Calculated properties

Crystal  Space group  Case  Method  Remark  Result
H loss from adsorbed Si3H8 to give SiH3SiH2SiH2* and H* on the Co/Si termination of CoSi(100) after preadsorption of 3.4 CO/nm²  -  slab area 1.17 × 10⁻¹⁴ cm² per cell  r2SCAN+rVV10//rev-vdW-DF2  not checked against measurements; it may split as it lands; an adsorbate has partly split; the slab's lower magnetic state isn't used  energy change of the surface reaction, each species adsorbed on its own -0.81 eV
splitting of CoH(PF3)4* into CoH(PF3)3* and PF3* on the silicon-terminated (111) face of CoSi2 already carrying 6.1 adsorbed cobalt atoms per square nanometer  -  slab area 1.49 × 10⁻¹⁴ cm² per cell  optB88-vdW//rev-vdW-DF2  the same calculation in rev-vdW-DF2 missed its lab check on clean surfaces' barriers; an adsorbed state may be short-lived; the program warned about an electronic state; no saddle, as the path falls straight to the products; further bonds break past the saddle  maximum energy along the proposed reaction path, relative to the adsorbed reactant 0.10 eV
V_In near the Al2O3/In0.5Ga0.5As(110) interface  -  distance 7.0 Å into In0.5Ga0.5As from interface 2, (110) lower face of In0.5Ga0.5As meeting Al2O3, site coordinated by 4 As  HSE06  one site in one model; a metastable level; the defect moves or rebonds away from this site; this method missed its lab check; includes rebonding  vertical transition level relative to the valence band maximum of In0.5Ga0.5As, q = +3 → +2 0.74 eV; Franck-Condon shift in the final state of the +3 → +2 charge transition 0.38 eV; vertical transition level relative to the valence band maximum of In0.5Ga0.5As, q = +2 → +3 -0.25 eV; Franck-Condon shift in the final state of the +2 → +3 charge transition 0.61 eV; configuration-coordinate difference ΔQ between the +3 and +2 charge states 30.7 amu^½ Å
Cr at the Cu/TiN coincidence phase boundary with (111) planes facing each other and Ti-terminated TiN  -  area per solute 0.66 nm², supercell with 4:3 surface cells, rotation angle 30°, in-plane strains in TiN of -2.4% and -2.4%  r2SCAN  not checked against measurements; an idealized interface, with no sites tried inside the TiN; the conductor would break within itself first  E_seg^FS, solute from a bulk substitutional site in Cu to the TiN fracture surface (negative = binding) -0.08 eV
a-SiOₓ with x = 1.5 and one extra Rh atom  -  Fermi energy at midgap  r2SCAN+rVV10 on r2SCAN geometries  not checked against measurements; the glass is a bond-switching model; no lower charge was tried  most stable charge state 0.00 e
Ni solute at the Mo(110)∥BLG coincidence-lattice interface  -  1 solute per 1.12 nm², 16:22 surface-cell coincidence, twist 6.2°, graphene strain -0.1% and -2.6%  r2SCAN+rVV10  the same calculation in r2SCAN missed its lab check; an idealized interface, with no sites tried inside the graphene  Rice-Wang work-of-separation change ΔW_sep per segregated atom ending up on the exposed graphene (positive if strengthening) 3.79 eV; change in the ideal work of separation per unit area, solute on the graphene side of the fracture 0.54 J m⁻²
NbC (niobium carbide)  #225  B_i diffusion, at the highest-energy saddle point for 3D diffusion, B coordinated by 2 C  r2SCAN  rough, from a coarse k-mesh  relaxation volume 10.9 Å3
intermetallic OsAl  #221  argon trapped by the osmium vacancy, Ar adjacent to 8 Al and 6 Os, E_f(vacancy) included, reference states: Ar gas for the solute, pure Os for the removed atom  r2SCAN+rVV10 on rescaled r2SCAN geometries  not checked against measurements  heat of solution without zero-point correction 7.39 eV; energy of solution corrected for zero-point vibrations using r2SCAN frequencies 7.42 eV
Ge(100)-2×1 with each dimer capped by one SH and one H and all SH aligned along one side of the row  -  etch step (*Ge)2(*GeH)Ge(SH) + HCl(g) → (*Ge)2(*GeH)GeCl + H2S(g) (HCl replacing SH), Ge with initial-state bonds to S at 2.27 Å and to Ge at 2.45, 2.46 and 2.51 Å, 2.27 Å bond cleaving, in a 1.28 nm² cell  HSE06-D3(BJ)//r2SCAN+rVV10 with a CCSD(T) cluster correction  not checked against measurements  pre-reaction adsorption energy (negative = favorable) -0.30 eV; net energy change from isolated reactants to isolated products -0.14 eV; E(adsorbed products) − E(separated reactants) -0.38 eV; desorption energy E_des of the volatile product 0.24 eV
θ-Al2O3  C2/m  Hf on Al's site next to a vacancy of Al, charge +1, spin 3/2, on the Al site with 4 O at a mean 1.77 Å and the Al site with 4 O at a mean 1.77 Å, about Cs symmetry, nucleus: O with 3 Al at 1.77 to 1.97 Å, 3.81 Å from the atom with the most spin  r2SCAN on HSE06 geometries  the ground state is unsure; in a test radical the isotropic part was over 25% off the all-electron value  isotropic part of the ¹⁷O hyperfine tensor -18.8 MHz; ¹⁷O anisotropic HFCC A_aniso (A∥ = A_iso + 2A_aniso) -12.8 MHz
wurtzite ZnO  P63mc  Re on Zn's site, net spin 2 μB at charge +3 and 3 μB at charge +2  DD-r2SCAN + one-dimensional multiphonon theory with HSE06 coupling  from an extrapolated curve; near or past the s-wave limit, so it only shows fast capture; such values missed their lab check badly, and real capture can be far faster  direct MPE electron capture cross section at 300 K (initial charge +3) 6.6e-13 cm²
gallium zinc oxide (amorphous, 1 Ga per 5 Zn)  -  Zn atom (bonded to 4 O; 3.79 Å from the defect) at interstitial H (charge -1; as H on metal; nearest metals Zn at 1.6 Å, Zn at 1.8 Å, Zn at 3.0 Å, Zn at 3.0 Å and Zn at 3.2 Å)  r2SCAN  such values missed their lab check; a learned potential made the glass; usually not the lowest form at this charge  ⁶⁷Zn C_Q 10.6 MHz; η (EFG) 0.35
Pd at the fcc Cu Σ27(115)[1-10] symmetric tilt grain boundary  -  one impurity atom per 1.00 nm²  r2SCAN  not checked against measurements  segregation energy to the free surface, referenced to a substitutional solute in bulk Cu, most favourable site on either fracture surface (negative favours segregation) -0.21 eV
a single Mn adatom on hydroxylated monoclinic HfO2(-111), with 2.3 terminal OH and 2.3 bridging OH per nm²  -  unreacted with the surface  rev-vdW-DF2  the same calculation in r2SCAN+rVV10 missed its lab check  E_bind vs. free atom (> 0 if bound) 1.08 eV
indium zinc oxide (amorphous, 1 In per 1 Zn)  -  O atom (bonded to 3 In and 1 Zn; 2.63 Å from the defect) at an O vacancy holding two H (charge 0; as two H on metals; the missing O was bonded to 2 In and 2 Zn; nearest metals Zn at 2.0 Å, In at 2.1 Å, Zn at 2.5 Å, In at 2.7 Å and In at 3.4 Å)  r2SCAN  such values missed their lab check; a learned potential made the glass; the structure isn't a minimum in HSE06  NQCC C_Q for ¹⁷O -1.48 MHz; η (EFG) 0.74
V_O with added N near the a-HfO2/a-InGa3Zn2O8 interface  -  at a depth of 1.4 Å in amorphous InGa3Zn2O8 from interface 1  HSE06  one site in one model; shallow levels aren't counted; the passivant doesn't stay bonded at the defect; the defect moves or rebonds away from this site; a nearby site is lower; a lower state of another sort isn't counted; includes a wider rearrangement of the stack; a more oxidized form may be more stable; its depth differs with its charge  stable charge state at the VBM of amorphous InGa3Zn2O8 5 e; thermodynamically stable charge state for EF at the a-InGa3Zn2O8 CBM -1 e
cubic InP  #216  tantalum on the indium site, total magnetic moment 0 μB for q = +2 and 1 μB for q = +1  HSE06  from an extrapolated curve; such barriers missed their lab check, and real ones can be far lower  classical electron trapping barrier from configuration-coordinate potential energy curves, defect charge +2 before capture 0.74 eV
bixbyite In2O3  -  tungsten on the indium site next to magnesium on the indium site, most stable geometry for each charge state  HSE06  not checked against measurements  lowest principal value of the defect elastic dipole, q = +2, Fermi energy at the valence-band maximum (expansion positive) -6.8 eV; intermediate principal component of the defect elastic dipole in charge state +2, Fermi energy at the valence-band maximum, positive for a defect that expands the host -6.1 eV; largest principal value of the elastic dipole tensor in charge state +2 with the Fermi level at the VBM (positive for lattice expansion) -5.2 eV
SiH3CH3(ads) → SiH2CH3(ads) + H(ads) on TiSi2(111) (C54 phase, Si termination, I precoverage 5.9 nm⁻²)  -  slab area 1.36 × 10⁻¹⁴ cm² per cell  optB88-vdW//rev-vdW-DF2  the same calculation in rev-vdW-DF2 missed its lab check on clean surfaces' barriers; the layer has a lower arrangement that the search missed; the layer rearranges into a higher form than its reference, and a lower one may exist  forward barrier Ea,fwd, referenced to the adsorbed reactant 0.90 eV; ETS relative to the gas-phase reactant 0.45 eV
Ta–N bond cleavage in TaO(OH)2-NHTaO(OH)2 (a cluster model of the oxidized tantalum nitride surface) by F⁻ in aqueous solution  -  3 additional explicit waters, etchant concentration 1 mol/L, via initial coordination of the entering group to the metal  ωB97M-V/SMD//B3LYP-D4  this method missed its lab check; the change with temperature is unreliable; the metal has fewer neighbors than in many solids, so may react far more easily than its film; the metal may hold too few waters; ωB97M-V's barriers on metals are below measured ones; forms with a further bridge, which can be much lower, were left out  Gibbs free energy barrier at 80 °C (largest rise from the reactants or any preceding minimum) 40.9 kJ/mol; log10(k_Eyring/s⁻¹) per bond at 80 °C with 1 mol/L etchant 6.8
vapor-phase ligand redistribution WCl6 + Al(N(CH3)2)3 → W(N(CH3)2)Cl5 + Al(N(CH3)2)2Cl  -  -  PW6B95-D3(BJ)//ωB97X-D3(BJ)  not checked against measurements  enthalpy of reaction at 298 K -117.7 kJ/mol
otherwise H-covered Si(110)  -  band of the antisymmetric Ge-H stretch of GeH3 bonded to Ge (2 modes per cell) at the reacting site after the step Ge2H6(g) → Ge2H5* + H* (at two bonded surface atoms (bare Si and bare Si)), 1.3 nm² cell  PBEsol  the product may have lower forms  intensity-weighted centroid of the harmonic frequencies 2095 cm^-1
HfZrO4 (hafnium zirconium oxide)  #7  titanium on the hafnium site next to aluminum on the hafnium site, polar orthorhombic phase, Hf and Zr in alternate (001) planes, charge 0, spin 1/2, about C1 symmetry, nucleus: Zr with 7 O at 2.01 to 2.28 Å, 2.25 Å from the atom with the most spin  DD-PBE0 on HSE06 geometries  a lower, rearranged state exists  e²qQ/h (⁹¹Zr) -36.1 MHz; spin-up minus spin-down electron count in the atom's Voronoi cell -0.007 electrons
SiICH3* → SiCH3* + I* on the Mo/Si-terminated (110) surface of tetragonal MoSi2  -  -  rev-vdW-DF2  the saddle has no imaginary mode on a rigid slab  Si–I distance in the transition state, breaking bond 2.96 angstrom; total net Bader charge of the adsorbed species in the TS geometry -0.25 e; E_ZPE(TS) − E_ZPE(IS) -0.01 eV
cubic Y2O3  -  zirconium on the yttrium site, Y site in a shell of 6 O, mean radius 2.28 Å, charge states 0 and -1 with net moments of 1 μB and 0 μB respectively, the 0 state being metastable  DD-r2SCAN  -  charge-state transition level (0/−) referenced to the VBM 6.08 eV; charge-state transition level (0/−) under the CBM 0.74 eV
V_O near the a-Al2O3/β-Ga2O3(-201) interface  -  distance to interface 1 = 3.1 Å, in a-Al2O3, Al coordination number 3  HSE06  one site in one model; this method missed its lab check  isotropic Al-27 hyperfine coupling constant of the atom with the largest spin density, charge state +1 369.7 MHz
Mn grain-boundary diffusion in fcc Rh along the Σ5 (210)[001] symmetric tilt boundary  -  -  r2SCAN  this method missed its lab check  activation energy for diffusion along [001] (including any defect formation energy) 1.83 eV; activation energy for diffusion along [1-20] (including any defect formation energy) 2.17 eV; change in diffusion activation energy from bulk to boundary (direction of lowest activation energy) -1.79 eV; activation energy in the easiest direction minus the bulk value, plus the segregation energy -1.87 eV
F_O in amorphous In-Ga-Zn-O (In:Ga:Zn = 3:1:2)  -  O site originally coordinated by Ga (1.90 Å) and two In (2.04 and 2.20 Å)  DD-PBE0  a learned potential made the glass; not checked against measurements; one site in one model  Fermi level, counted upwards from the conduction band minimum, at which the ion takes two electrons and parts into a neutral O vacancy and a distant ion (charge +1) 0.30 eV
gas-phase Ir(hfac)(CO)2 + Si2H6 oxidative addition yielding Ir(SiH3)2(hfac)(CO)2  -  hfac: hexafluoroacetylacetonate  transition-state theory with Eckart tunneling on ωB97M-V//ωB97X-D3(BJ)  this method missed its lab check on rates; may be far slower at low pressure  log10 rate constant (cm3 molecule-1 s-1, 100 °C, high-P limit) -25.3; log10 rate constant (cm3 molecule-1 s-1, 200 °C, high-P limit) -23.1; log10 rate constant (cm3 molecule-1 s-1, 300 °C, high-P limit) -21.7; log10 rate constant (cm3 molecule-1 s-1, 400 °C, high-P limit) -20.6
Al8Mo3  C2/m  interstitial O next to a vacancy of Al, vacancy on the 4i Al site whose nearest neighbor is Al at 2.68 Å, cell with β = 101°  LAK + defect scattering theory  not checked against measurements; only the initial slope, as a whole at.% may add far less; may not be converged with the cell's size  isotropic average of the dilute-limit defect resistivity per at.% 3640 μΩ cm per at.%
amorphous In-Ga-Zn-O (In:Ga:Zn = 3:1:1)  -  In atom (bonded to 5 O; 3.18 Å from the defect) at an O vacancy with one H 3.9 Å away (charge +1; as H on metal; the missing O was bonded to 1 In and 3 Zn; the metals nearest to the vacant site are Zn at 2.0 Å, Zn at 2.1 Å, Zn at 2.4 Å, In at 2.5 Å and In at 3.0 Å)  HSE06 on r2SCAN geometries  such values missed their lab check, which had only other elements; a learned potential made the glass  ¹¹⁵In NMR quadrupolar coupling parameter C_Q 274 MHz
W at the Σ9 symmetric tilt GB in fcc Ir with boundary plane (221) and tilt axis [1-10]  -  solute coverage 1.13 atoms/nm²  r2SCAN  this method missed its lab check  segregation energy at the most stable site, relative to the most stable site in bulk Ir (negative = bound) -0.20 eV